First-principles data

Formula, Space group, experiment, Functional, Result
scandium oxide Sc2O3, R-3c, Sc2O3 (Ia-3): electronic permittivity = 4 (from n squared), r²SCAN, r2SCAN high-frequency relative permittivity 4.39
strontium tantalum oxide SrTa4O8, Pmm2, -, r²SCAN, width of the photon-energy interval showing hyperbolic behaviour 0.29 eV; CIELAB chroma 10; L* 46; red–green coordinate a* 0.00; CIELAB yellow-blue coordinate b* -10; minimum plasma frequency over polarization directions 1.11 eV
β-NaFeO2, -, -, PBEsol+U, ε_inf 4.30; lowest Γ-point optical vibrational wavenumber 97 1/cm; max. Gamma-point phonon frequency (incl. LO/TO splitting) 719 1/cm; mean wavenumber of the polar vibrational modes 310 1/cm
Pb4HfSn2TeO13, P21, -, r²SCAN, theoretical density 8.64 g/cm3; decomposition energy (negative if stable) -5 meV/atom; energy of cohesion 4.84 eV/atom